Computed values

We ran r²SCAN+rVV10 on Mo_2/m-HfO$_{2}$($\bar{1}$11) with 2.3 terminal OH/nm² and 2.3 bridging OH/nm² (lowest form found, unreacted with the surface) (remark: this method missed its lab check; the intact adatom is only metastable) and found that its binding energy per atom against isolated adatoms (positive if bound) is 1.20 eV and its energy to detach one atom as an isolated adatom is 2.39 eV.
We ran r²SCAN+rVV10 on 2-atom Pt cluster on clean Si(100), p(2×2) asymmetric-dimer reconstruction (lowest form found, including any reaction with the surface) (remark: this method missed its lab check; an atom lies within the surface; it reacts with the surface, and a lower structure may well be missing) and found that its binding energy per atom against isolated adatoms (positive if bound) is 0.67 eV and its energy per atom relative to the bulk metal is -0.28 eV.
When a 5-atom Ti cluster on bare cubic TaN(100), distorted (lowest form found, unreacted with the surface) is calculated with r²SCAN+rVV10 (remark: this method missed its lab check; the intact adatom is only metastable; a larger cell may hold a lower, longer shape; rests on an intact structure that is metastable against reacting with the surface; the slab's magnetism may be an artefact; a soft, vacancy-free slab, unlike the real crystal), the binding energy per atom against isolated adatoms (positive if bound) is 0.89 eV and the energy to detach one atom as an isolated adatom is 0.98 eV.
We ran r²SCAN+rVV10 on silver cluster (n = 2) on a monolayer MoSe$_{2}$ support (lowest form found, unreacted with the surface) (remark: this method missed its lab check) and found that its binding energy per atom against isolated adatoms (positive if bound) is 0.53 eV, its energy to detach one atom as an isolated adatom is 1.05 eV, its energy per atom relative to the bulk metal is 1.80 eV and its binding energy per atom against free atoms (positive if bound) is 1.37 eV.
When cluster of 5 Mg atoms on Ta(110) (lowest form found, unreacted with the surface) is calculated with RPBE (remark: the same calculation in r2SCAN+rVV10 missed its lab check), the binding energy per atom against isolated adatoms (positive if bound) is 0.00 eV, the energy per atom relative to the bulk metal is -0.38 eV, the binding energy per atom against free atoms (positive if bound) is 1.72 eV and the energy to split into adsorbed clusters of 3 and 2 atoms is 0.10 eV.
We ran HSE06+D3(BJ)//r²SCAN+rVV10 on the GaN(10$\bar{1}$0)-supported Bi_4 cluster (bare support) (lowest form found, unreacted with the surface) (remark: the same calculation in r2SCAN+rVV10 missed its lab check) and found that its binding energy per atom against isolated adatoms (positive if bound) is 0.95 eV, its binding energy per atom against free atoms (positive if bound) is 3.25 eV and its energy to split into adsorbed clusters of 2 and 2 atoms is 0.92 eV.
We ran rev-vdW-DF2 on Re 6-atom cluster on α-cristobalite SiO$_{2}$(101) with 4.9 F per square nanometre (lowest form found, unreacted with the surface) (remark: the same calculation in r2SCAN+rVV10 missed its lab check; rests on an intact structure that is metastable against reacting with the surface) and found that its binding energy per atom against isolated adatoms (positive if bound) is 4.36 eV, its energy per atom relative to the bulk metal is 3.57 eV, its binding energy per atom against free atoms (positive if bound) is 4.51 eV and its energy to split into adsorbed clusters of 3 and 3 atoms is 9.90 eV.
When cluster of 2 Bi atoms on Ag(111) (lowest form found, unreacted with the surface) is calculated with r²SCAN+rVV10 (remark: this method missed its lab check), the binding energy per atom against isolated adatoms (positive if bound) is 0.22 eV, the energy to detach one atom as an isolated adatom is 0.44 eV and the binding energy per atom against free atoms (positive if bound) is 2.65 eV.
We ran GGA-PBEsol on manganese cluster (n = 5) on a monolayer MoS$_{2}$ support (lowest form found, unreacted with the surface) (remark: the same calculation in r2SCAN+rVV10 missed its lab check) and found that its binding energy per atom against isolated adatoms (positive if bound) is 0.93 eV.
When cluster of 4 Sb atoms on Pt(111) (lowest form found, unreacted with the surface) is calculated with r²SCAN+rVV10 (remark: this method missed its lab check; a larger cell may hold a lower, longer shape; the program warned about an electronic state), the binding energy per atom against isolated adatoms (positive if bound) is -0.43 eV, the energy to detach one atom as an isolated adatom is -0.73 eV, the binding energy per atom against free atoms (positive if bound) is 4.61 eV and the energy to split into adsorbed clusters of 2 and 2 atoms is -0.68 eV.
We ran RPBE on the TiC(100)-supported Re_2 cluster (bare support) (lowest form found, unreacted with the surface) (remark: the same calculation in r2SCAN+rVV10 missed its lab check) and found that its binding energy per atom against isolated adatoms (positive if bound) is 0.39 eV, its energy to detach one atom as an isolated adatom is 0.78 eV, its energy per atom relative to the bulk metal is 2.67 eV and its binding energy per atom against free atoms (positive if bound) is 4.37 eV.
When Re_n (n = 3) on O-precovered W(110) (½ ML O in threefold hollows, 2×1 periodicity) (lowest form found, including any reaction with the surface) is calculated with r²SCAN+rVV10 (remark: this method missed its lab check; it reacts with the surface, and a lower structure may well be missing), the binding energy per atom against isolated adatoms (positive if bound) is 1.53 eV, the energy per atom relative to the bulk metal is 1.68 eV and the binding energy per atom against free atoms (positive if bound) is 6.28 eV.